{"compound": "a-In–Ga–Zn–O with cation ratio In:Ga:Zn = 1:4:1", "system": "Ga atom (bonded to 4 O; 3.74 Å from the defect) at an O vacancy holding one H (charge -1; as H on metal; the missing O was bonded to 1 In and 3 Ga; nearest metals Ga at 1.8 Å, Ga at 2.0 Å, In at 2.5 Å, Ga at 2.5 Å and Ga at 3.1 Å)", "method": "r²SCAN", "remark": "not checked against measurements; a learned potential made the glass; metals trap two of the electrons, and in HSE06 such forms are almost never as stable as charge +1; without the cell's charged background, about 0.2 eV higher per unit of positive charge; with the core hole its sign may differ", "Ga 1s BE shift (initial state only) vs. mean Ga BE of the defect-free film [eV]": -0.10, "Ga 1s BE shift (initial state only, same atom, defective minus pristine) [eV]": -0.04}
{"compound": "non-crystalline Ga-Zn oxide of metal composition Ga:Zn = 5:1", "system": "Ga atom (bonded to 4 O; 3.16 Å from the defect) at an O vacancy (charge 0; the missing O was bonded to 2 Ga and 1 Zn; nearest metals Ga at 1.6 Å, Ga at 1.6 Å, Zn at 2.3 Å, Ga at 2.9 Å and Ga at 3.2 Å)", "method": "r²SCAN", "remark": "not checked against measurements; a learned potential made the glass; with the core hole its sign may differ", "Ga 1s BE shift (initial state only) vs. mean Ga BE of the defect-free film [eV]": 0.08, "Ga 1s BE shift (initial state only, same atom, defective minus pristine) [eV]": -0.03}